{"formula": "isolated Al adatom on the clean p(2×2) buckled-dimer Si(100) surface", "case": "non-reacted adsorption configuration", "xc": "r2SCAN+rVV10", "remark": "this method missed its lab check", "adatom adsorption energy vs. free atom, sign chosen so that positive means bound [eV]": 3.28}
{"formula": "one Sn adatom on pristine θ-TaN(0001) with Ta termination", "case": "non-reacted adsorption configuration", "xc": "r2SCAN+rVV10", "remark": "this method missed its lab check; the program warned about an electronic state; the slab's magnetism may be an artefact", "adatom adsorption energy vs. free atom, sign chosen so that positive means bound [eV]": 4.74}
{"formula": "single Pt adatom on monolayer MoS2", "case": "non-reacted adsorption configuration", "xc": "HSE06+D3(BJ)//r2SCAN+rVV10", "remark": "the same calculation in r2SCAN+rVV10 missed its lab check", "adatom adsorption energy vs. free atom, sign chosen so that positive means bound [eV]": 3.00}
{"formula": "single Mo adatom on α-cristobalite SiO2(101) with 4.9 NH2 per nm²", "case": "non-reacted adsorption configuration", "xc": "r2SCAN+rVV10", "remark": "this method missed its lab check; the surface is metastable, as it has a lower form", "adatom adsorption energy vs. free atom, sign chosen so that positive means bound [eV]": 0.53}
{"formula": "single Ir atom adsorbed on TiN(111) with a monolayer of NH in the positions the next N layer would occupy", "case": "non-reacted adsorption configuration", "xc": "r2SCAN+rVV10", "remark": "this method missed its lab check; rests on an intact structure that is metastable against reacting with the surface; an idealized termination", "adatom adsorption energy vs. free atom, sign chosen so that positive means bound [eV]": 3.00}
{"formula": "single Al adatom on monolayer WS2", "case": "non-reacted adsorption configuration", "xc": "HSE06+D3(BJ)//r2SCAN+rVV10", "remark": "the same calculation in r2SCAN+rVV10 missed its lab check; the program warned about an electronic state", "adatom adsorption energy vs. free atom, sign chosen so that positive means bound [eV]": 1.19}
{"formula": "single Al adatom on hydroxylated α-Al2O3(0001), with 15.3 bridging OH per nm²", "case": "non-reacted adsorption configuration", "xc": "HSE06+D3(BJ)//r2SCAN+rVV10", "remark": "the same calculation in r2SCAN+rVV10 missed its lab check", "adatom adsorption energy vs. free atom, sign chosen so that positive means bound [eV]": 1.44}
{"formula": "single Ag adatom on monolayer WSe2", "case": "non-reacted adsorption configuration", "xc": "DFT (PBEsol)", "remark": "the same calculation in r2SCAN+rVV10 missed its lab check", "adatom adsorption energy vs. free atom, sign chosen so that positive means bound [eV]": 0.69}
{"formula": "single silver atom on the (111) face of aluminum", "case": "non-reacted adsorption configuration", "xc": "DFT (PBEsol)", "remark": "the same calculation in r2SCAN+rVV10 missed its lab check", "adatom adsorption energy vs. free atom, sign chosen so that positive means bound [eV]": 2.50}
{"formula": "isolated Ru adatom on the clean p(2×2) buckled-dimer Ge(100) surface", "case": "with any surface reaction taken into account", "xc": "HSE06+D3(BJ)//r2SCAN+rVV10", "remark": "the same calculation in r2SCAN+rVV10 missed its lab check; an atom lies within the surface; it reacts with the surface, and a lower structure may well be missing; the program warned about an electronic state", "adatom adsorption energy vs. free atom, sign chosen so that positive means bound [eV]": 4.00}
{"formula": "one adsorbed Au atom on the bare (100) surface of TaC", "case": "non-reacted adsorption configuration", "xc": "DFT (PBEsol)", "remark": "the same calculation in r2SCAN+rVV10 missed its lab check", "adatom adsorption energy vs. free atom, sign chosen so that positive means bound [eV]": 2.82}
{"formula": "a single Al adatom on bare InP(110)", "case": "unreacted with the surface", "xc": "rev-vdW-DF2", "remark": "the same calculation in r2SCAN+rVV10 missed its lab check; may include a change of the surface itself", "adatom adsorption energy vs. free atom, sign chosen so that positive means bound [eV]": 2.45}
{"formula": "single aluminum atom on the (111) face of platinum", "case": "non-reacted adsorption configuration", "xc": "r2SCAN+rVV10", "remark": "this method missed its lab check; the program warned about an electronic state", "adatom adsorption energy vs. free atom, sign chosen so that positive means bound [eV]": 5.28}
{"formula": "single gold atom on the (0001) face of ruthenium", "case": "non-reacted adsorption configuration", "xc": "DFT (PBEsol)", "remark": "the same calculation in r2SCAN+rVV10 missed its lab check", "adatom adsorption energy vs. free atom, sign chosen so that positive means bound [eV]": 3.68}
{"formula": "single Re atom adsorbed on graphene", "case": "non-reacted adsorption configuration", "xc": "rev-vdW-DF2", "remark": "the same calculation in r2SCAN+rVV10 missed its lab check", "adatom adsorption energy vs. free atom, sign chosen so that positive means bound [eV]": 0.20}
{"formula": "isolated platinum atom adsorbed on pristine monoclinic HfO2(-111)", "case": "non-reacted adsorption configuration", "xc": "rev-vdW-DF2", "remark": "the same calculation in r2SCAN+rVV10 missed its lab check; rests on an intact structure that is metastable against reacting with the surface; a lower structure may have been missed; the program warned about an electronic state", "adatom adsorption energy vs. free atom, sign chosen so that positive means bound [eV]": 3.05}
{"formula": "single tungsten atom on the (0001) face of titanium", "case": "non-reacted adsorption configuration", "xc": "r2SCAN+rVV10", "remark": "this method missed its lab check; the slab's magnetism may be an artefact", "adatom adsorption energy vs. free atom, sign chosen so that positive means bound [eV]": 5.48}
{"formula": "a single Mo adatom on monolayer MoSe2", "case": "unreacted with the surface", "xc": "DFT (PBEsol)", "remark": "the same calculation in r2SCAN+rVV10 missed its lab check", "adatom adsorption energy vs. free atom, sign chosen so that positive means bound [eV]": 1.27}
{"formula": "a single Mo adatom on bare ZrN(100)", "case": "unreacted with the surface", "xc": "DFT (PBEsol)", "remark": "the same calculation in r2SCAN+rVV10 missed its lab check", "adatom adsorption energy vs. free atom, sign chosen so that positive means bound [eV]": 3.62}
{"formula": "one adsorbed Pt atom on the bare (10-10) surface of GaN", "case": "non-reacted adsorption configuration", "xc": "DFT (PBEsol)", "remark": "the same calculation in r2SCAN+rVV10 missed its lab check; the program warned about an electronic state", "adatom adsorption energy vs. free atom, sign chosen so that positive means bound [eV]": 4.23}
{"formula": "one adsorbed Zn atom on the bare (10-10) surface of AlN", "case": "non-reacted adsorption configuration", "xc": "HSE06+D3(BJ)//r2SCAN+rVV10", "remark": "the same calculation in r2SCAN+rVV10 missed its lab check", "adatom adsorption energy vs. free atom, sign chosen so that positive means bound [eV]": 1.04}
{"formula": "single Ru atom adsorbed on monolayer 1T-SnS2", "case": "non-reacted adsorption configuration", "xc": "HSE06+D3(BJ)//r2SCAN+rVV10", "remark": "the same calculation in r2SCAN+rVV10 missed its lab check", "adatom adsorption energy vs. free atom, sign chosen so that positive means bound [eV]": 4.42}
{"formula": "single Ir atom adsorbed on clean WC(0001) with W as the outermost layer", "case": "non-reacted adsorption configuration", "xc": "DFT (PBEsol)", "remark": "the same calculation in r2SCAN+rVV10 missed its lab check", "adatom adsorption energy vs. free atom, sign chosen so that positive means bound [eV]": 8.11}
{"formula": "single antimony atom on the (111) face of copper", "case": "non-reacted adsorption configuration", "xc": "r2SCAN+rVV10", "remark": "this method missed its lab check", "adatom adsorption energy vs. free atom, sign chosen so that positive means bound [eV]": 3.30}
{"formula": "single Ir adatom on monolayer MoTe2", "case": "non-reacted adsorption configuration", "xc": "r2SCAN+rVV10", "remark": "this method missed its lab check", "adatom adsorption energy vs. free atom, sign chosen so that positive means bound [eV]": 3.44}
{"formula": "lone Au adatom on the bare (001) facet of tetragonal W2N (isotypic with β-Mo2N)", "case": "non-reacted adsorption configuration", "xc": "r2SCAN+rVV10", "remark": "this method missed its lab check; the slab's magnetism may be an artefact; the surface is metastable, as it has a lower form", "adatom adsorption energy vs. free atom, sign chosen so that positive means bound [eV]": 4.22}
{"formula": "one adsorbed Cu atom on the bare (110) surface of RuAl", "case": "non-reacted adsorption configuration", "xc": "DFT (PBEsol)", "remark": "the same calculation in r2SCAN+rVV10 missed its lab check", "adatom adsorption energy vs. free atom, sign chosen so that positive means bound [eV]": 3.50}
{"formula": "single Co adatom on 4H-SiC(0001), with one H on each top Si atom", "case": "with any surface reaction taken into account", "xc": "rev-vdW-DF2", "remark": "the same calculation in r2SCAN+rVV10 missed its lab check; it reacts with the surface, and a lower structure may well be missing", "adatom adsorption energy vs. free atom, sign chosen so that positive means bound [eV]": 2.66}
{"formula": "single aluminum atom on the (111) face of rhodium", "case": "non-reacted adsorption configuration", "xc": "DFT (PBEsol)", "remark": "the same calculation in r2SCAN+rVV10 missed its lab check", "adatom adsorption energy vs. free atom, sign chosen so that positive means bound [eV]": 4.75}
{"formula": "single Ru adatom on bare Si0.5Ge0.5(100), with buckled dimers (p(2×2))", "case": "with any surface reaction taken into account", "xc": "DFT (PBEsol)", "remark": "the same calculation in r2SCAN+rVV10 missed its lab check; it reacts with the surface, and a lower structure may well be missing", "adatom adsorption energy vs. free atom, sign chosen so that positive means bound [eV]": 5.97}
{"formula": "one adsorbed Ru atom on the bare (100) surface of TiC", "case": "non-reacted adsorption configuration", "xc": "DFT (PBEsol)", "remark": "the same calculation in r2SCAN+rVV10 missed its lab check", "adatom adsorption energy vs. free atom, sign chosen so that positive means bound [eV]": 5.26}
{"formula": "single W atom adsorbed on monolayer 1T-HfS2", "case": "non-reacted adsorption configuration", "xc": "r2SCAN+rVV10", "remark": "this method missed its lab check", "adatom adsorption energy vs. free atom, sign chosen so that positive means bound [eV]": 4.34}